Calculated properties

Task: estimate the DFT (PBEsol) result for Ni3Ag2Ga (Cmmm).
Answer: formation energy -0.03 eV/atom

Task: estimate the r2SCAN meta-GGA result for Pt2NiCo3 (C2/m).
Answer: formation energy -0.06 eV/atom

Q: What does SevenNet-l3i5 (machine-learned potential) give for Ir2Ag3 (R-3m)?
A: The formation energy is 0.32 eV/atom.

Q: What does DFT (PBEsol) give for TaTiSi (P4/nmm)?
A: The formation energy is -0.55 eV/atom.

Task: estimate the DFT-LDA result for ScAl2P6 (P6/mmm).
Answer: formation energy -0.04 eV/atom

Task: estimate the PET-MAD-S 1.6+D3(BJ) (machine-learned potential) result for Sc2H2FBr3 (P3m1).
Answer: formation energy -1.96 eV/atom

Q: What does SOGGA11 give for SnGe2SSe2 (P3m1)?
A: The formation energy is -0.23 eV/atom.

Q: What does BEEF-vdW give for Cu3CS4 (I-42m)?
A: The formation energy is -0.01 eV/atom.

Q: What does rev-vdW-DF2 give for ZrMo3S5Te3 (P3m1)?
A: The formation energy is -0.78 eV/atom.

Task: estimate the RPA@r2SCAN result for MoRh5 (Cmmm).
Answer: formation energy -0.17 eV/atom

Task: estimate the PET-MAD-S 1.6 (machine-learned potential) result for Cu2Ge2SSe3 (Cmmm).
Answer: formation energy -0.08 eV/atom

Task: estimate the DFT (PBEsol) result for CoPt5 (C2/m).
Answer: formation energy -0.04 eV/atom

Q: What does DFT (PBEsol) give for AgRbSn2O3 (R-3m)?
A: The formation energy is -0.98 eV/atom.

Task: estimate the DFT-LDA result for In5GaAs3Sb3 (Pmm2) (remark: doubtful: it includes the strain energy of another functional's geometry).
Answer: formation energy -0.14 eV/atom

Q: What does HSE06 hybrid DFT give for Sr2Ir4CuSb3 (P-4m2) (remark: doubtful: it includes the strain energy of another functional's geometry)?
A: The formation energy is -0.54 eV/atom.

Task: estimate the r2SCAN meta-GGA result for Ni2AuAgSn4 (P2/m).
Answer: formation energy -0.13 eV/atom